Simulation summary

DFT-r2SCAN gives an O atom (bonded to 1 Ga and 2 Zn; 2.70 Å from the defect) at interstitial H (charge -1; as H on metal; nearest metals Zn at 1.7 Å, Zn at 2.0 Å, Zn at 2.2 Å, Zn at 3.0 Å and Ga at 3.2 Å) in amorphous gallium-zinc oxide (1:5 Ga:Zn) (remark: not checked against measurements; a learned potential made the glass; usually not the lowest form at this charge; without the cell's charged background, about 0.2 eV higher per unit of positive charge; with the core hole its sign may differ) an initial-state O 1s binding-energy shift (relative to its element's mean in the defect-free film) of -0.80 eV and an initial-state O 1s binding-energy shift (relative to the same atom without the defect) of -0.31 eV.
optB88-vdW//rev-vdW-DF2 gives the overall reaction Ru(CO)5(g) + 6 Al(C2H5)3(g) = RuAl6(s) + 9 C2H4(g) + 9 C2H6(g) + 5 CO(g) (remark: this method missed its lab check, putting depositions too far uphill) an electronic reaction energy of 3.06 eV, a reaction free energy with each gas at 1 bar (200 °C) of -7.16 eV, a reaction free energy with each gas at 1 bar (300 °C) of -9.14 eV and a reaction free energy with each gas at 1 bar (400 °C) of -11.07 eV.
DFT-r2SCAN gives the v_{N}–H_{i} pair in Ga1 N1 (charge 0, Cs symmetry, local vibrational mode: the 3rd highest of 3, a bend or wag of H across its bonds to Ga and Ga) a harmonic wavenumber of 818 cm-1.
PBEsol (partly with r2SCAN force constants) + T-matrix and Boltzmann transport gives a Hf_{Ge} center in zinc-blende GeSi (ordered model, neutral, Hf relaxed off the site, 1e20 defects/cm³) (remark: the same calculation in r2SCAN missed its lab check; from a small supercell, whose images affect the defect strongly; the real, disordered material conducts heat much less well) a mean phonon-defect scattering rate (0.5 THz) of 0.094 ns⁻¹, a mean phonon-defect scattering rate (1 THz) of 2.1 ns⁻¹, a mean phonon-defect scattering rate (1.5 THz) of 48 ns⁻¹, a mean phonon-defect scattering rate (2 THz) of 200 ns⁻¹, a mean phonon-defect scattering rate (3 THz) of 97 ns⁻¹ and a mean phonon-defect scattering rate (4 THz) of 83 ns⁻¹.
transition-state theory on r2SCAN+rVV10 with RPBE's prefactor gives the Ru monomer on Co(0001) with a quarter of the first-layer atoms replaced by Pt (remark: not checked against measurements; the added element's arrangement is assumed) a rate per path of hopping in the easiest direction (25 °C) of 850 s⁻¹, a rate per path of hopping in the easiest direction (100 °C) of 64000 s⁻¹, a rate per path of hopping in the easiest direction (250 °C) of 8.8e+06 s⁻¹ and a rate per path of hopping in the easiest direction (400 °C) of 1.3e+08 s⁻¹.
r2SCAN + T-matrix and Boltzmann transport gives a W_{Ga} center in Ga1 P1 (charge -1, no free-carrier scattering, 1e20 defects/cm³) (remark: this method missed its lab check on dopants that give free carriers) a mean phonon-defect scattering rate from the mass change alone (0.5 THz) of 0.026 ns⁻¹, a mean phonon-defect scattering rate from the mass change alone (1 THz) of 0.59 ns⁻¹, a mean phonon-defect scattering rate from the mass change alone (1.5 THz) of 6.4 ns⁻¹, a mean phonon-defect scattering rate from the mass change alone (2 THz) of 93 ns⁻¹ and a mean phonon-defect scattering rate from the mass change alone (3 THz) of 41 ns⁻¹.
r2SCAN+rVV10 gives single Co atom on freestanding monolayer 1H-WSe2 with one W and three adjacent Se atoms removed from the upper face (at the transition state for passing through) a deformation energy of the sheet of 1.17 eV.
DFT-r2SCAN predicts that an O atom (bonded to 3 In and 1 Ga; 3.61 Å from the defect) at an O vacancy holding one H (charge -1; as H on metal; the missing O was bonded to 3 In; nearest metals In at 1.8 Å, In at 1.9 Å, In at 2.1 Å, Ga at 3.5 Å and In at 3.7 Å) in amorphous In-Ga-Zn-O (In:Ga:Zn = 3:1:1) (remark: such values missed their lab check; a learned potential made the glass; it may ionize in a larger cell; metals trap two of the electrons, and in HSE06 such forms are almost never as stable as charge +1) has a quadrupole coupling C_Q of ¹⁷O of 1.94 MHz and a field-gradient asymmetry η of 0.62.
transition-state theory on r2SCAN+rVV10 gives the reaction [C5H7O2]* + MoOF4 → F* + [C5H7O2]MoOF3* at a full inhibitor layer of acetylacetone (enol) (bound by Hacac → C5H7O2* + ½ H2; 3.4 per nm²) on TiN (100), bare (1.78 nm² cell, gas at 10 Pa) (remark: not checked against measurements; each molecule is taken to wait as the bound ion; its electronic state is in doubt; the adsorbed precursor is ionized, so this holds only at about one per cell; with estimated vibrations) a log10 of the prefactor of the reaction from the adsorbed state in s⁻¹ (400 °C) of 10.8 and a log10 of the rate constant of the reaction from the adsorbed state in s⁻¹ (400 °C) of 0.0.
optB88-vdW on rev-vdW-DF2 geometries predicts that an ordered monolayer of the alkyne C20H38 (Ge-H* + R-C≡CH → Ge-CH=CHR*, R = octadecyl) on Ge(100)-(2×1), with one H on each dimer atom (3.13 molecules per nm², 1 per cell) (remark: not checked against measurements) has a reaction energy per molecule (from the uncoated surface and the gas, negative if favourable) of -4.02 eV.
r2SCAN with HSE06 band edges gives a B_{i} center in sinoite (Si2ON2) (with the pure elements as reservoirs) (remark: a lower state may be missing; not checked against measurements) a formation energy with Fermi level in mid gap of 4.47 eV and a most stable charge with Fermi level in mid gap of 0.00 e.
r2SCAN+rVV10//rev-vdW-DF2 gives SiHF2* → SiF2* + H* on Rh(211) (remark: not checked against measurements; the slab's lower magnetic state isn't used) a reaction energy (each species adsorbed separately) of -1.35 eV.
r2SCAN+rVV10 predicts that one Ru atom on free-standing pristine monolayer 1T-HfS2 (remark: not checked against measurements; assumes that the spin changes freely) has a barrier to pass through the sheet from where it lands of 2.62 eV.
RPBE ΔSCF on r2SCAN+rVV10 geometries predicts that a C atom (bonded to O, and to Ni of the surface) of intact adsorbed CO on bare NiAl(110) (coverage 1.08 per nm²) (remark: its lab check passed, but had no case like this) has a core-level C 1s binding energy (from the Fermi level, calibrated to one measured line) of 286.00 eV.
r2SCAN+rVV10 predicts that bis(ethylcyclopentadienyl)ruthenium adsorbed on a full inhibitor layer of acetylacetone (enol) (bound by Hacac + NH2* → C5H7O2* + NH3; 3.4 per nm²) on amorphous Si3N4 film surface with NH2 and NH site densities of 4.3 and 4.3 nm⁻², respectively (1.16 nm² cell) (remark: one patch of a glass that a learned potential made; the slab has a lower form) has a shortest distance from the molecule's H to an inhibitor's O of 2.52 Å, a height of the precursor's Ru above the undisturbed layer's top heavy atom of 2.4 Å and a net Bader charge of the adsorbed molecule of 0.01 e.
r2SCAN+rVV10//rev-vdW-DF2 predicts that Al3 Ti1(213) [I4/mmm] (outer planes as cut: Ti/Al/Al/Al at depths of 0.0/0.4/0.7/1.1 Å, axes: 3.8 × 3.8 × 8.6 Å) (remark: not checked against measurements) has a surface energy (at mid-range chemical potentials) of 2.39 J/m².